At the r2SCAN+rVV10 level, P63/mmc InSe(0001) on R3c Ag3AsS3(11-20) shows a work of separation (WoS) of 0.288 J m-2, a minimum atom–atom distance between film and substrate of 2.71 angstrom and an interface dipole (ID) of -0.683 eV.
At the r2SCAN+rVV10 level, a BeTe(110)/Ca2V2O7(001) stack shows a work of separation (WoS) of 0.745 J m-2, a minimum atom–atom distance between film and substrate of 1.54 angstrom and an interface dipole (ID) of -0.193 eV.
According to r2SCAN+rVV10, an Ag(100)/Bi2O3(010) stack (remark: this method failed a lab check: work of separation) has a work of separation (WoS) of 0.610 J m-2.
According to r2SCAN+rVV10 with HSE06 band edges, SrZrN2(10-14)/BaTe(100) has a valence band step from BaTe to SrZrN2 of 0.267 eV and a conduction band step from BaTe to SrZrN2 of -0.629 eV.
According to r2SCAN+rVV10, Mo(100)/single-layer SnS2 (remark: the sheet didn't stay whole) has an unrelaxed work of adhesion of 7.92 J m-2, an out-of-plane spacing between the 2D layer and the electrode of 1.31 angstrom, a contact work function of 3.89 eV and a vacuum level shift on adding the 2D layer of 1.75 eV.
At the HSE06+SOC level, the In0.75Ga0.25As0.75P0.25/InxAl1−xAs (x = 0.75) heterojunction (substrate: InP(001)) shows a conduction band step from In0.75Ga0.25As0.75P0.25 to In0.75Al0.25As of 0.185 eV, a valence band step from In0.75Al0.25As to In0.75Ga0.25As0.75P0.25 of -0.00492 eV, a theoretical bandgap of In0.75Ga0.25As0.75P0.25 of 0.698 eV and a theoretical bandgap of In0.75Al0.25As of 0.878 eV.
At the DFT (r2SCAN) level, β-Sn in I41/amd shows a net magnetic moment μ of 0.00 μB/atom.
At the r2SCAN+rVV10 level, a NiSi2(110)/CdGeAs2(100) stack shows a minimum atom–atom distance between film and substrate of 2.31 angstrom and an interface dipole (ID) of 0.223 eV.
According to r2SCAN+rVV10 with HSE06 band edges, Sr3GaN3(0001)/ThO2(111) has a valence band step from ThO2 to Sr3GaN3 of 2.01 eV and a conduction band step from ThO2 to Sr3GaN3 of -2.60 eV.
At the r2SCAN+rVV10 level, Fm-3m Pt(100) on Fm-3m SrS(100) shows a minimum atom–atom distance between film and substrate of 2.34 angstrom and an interface dipole (ID) of 2.56 eV.
According to r2SCAN+rVV10 with HSE06 band edges, Cu2ZnGeSe4(001) covered by Ag(100) (remark: this method failed a lab check: a barrier's change between two metals on one substrate) has a Schottky barrier to the conduction band of 0.0220 eV and a Schottky barrier to the valence band of 0.773 eV.
At the r2SCAN+rVV10 with HSE06 band edges level, YOI on WTeSe (remark: this method failed a lab check: barrier for holes) shows a valence band step from YOI to WTeSe of 1.47 eV.
At the r2SCAN+rVV10 level, a Ti3AlC2(0001)/CuAl(10-1) stack shows a work of separation (WoS) of 3.63 J m-2, a minimum atom–atom distance between film and substrate of 2.52 angstrom and a ΔΦ (Ti3AlC2 relative to CuAl) of 0.325 eV.
At the r2SCAN with HSE06 band edges level, TiSi2 on InP(001) (remark: this method failed a lab check: a barrier's change between two contacts on one III–V crystal; this method failed a lab check: a barrier's change between two nitrides or other such compounds on Si or Ge) shows a Schottky barrier to the conduction band of 0.326 eV and a Schottky barrier to the valence band of 1.01 eV.
At the hybrid DFT (HSE06) level, Rb2HfS3 in Pnma shows a theoretical bandgap of 2.98 eV.
At the r2SCAN+rVV10 level, P63/mmc Hf(10-11) on P4/mmm NbRu(101) shows a work of separation (WoS) of 4.42 J m-2, a minimum atom–atom distance between film and substrate of 2.62 angstrom and a ΔΦ (Hf relative to NbRu) of -0.521 eV.